{"formula": "CaMg2Au", "sg": "Cmcm", "xc": "r²SCAN", "elastic constant (C44) [GPa]": 19.2, "elastic constant (C55) [GPa]": 40.0, "elastic constant (C66) [GPa]": 28.5}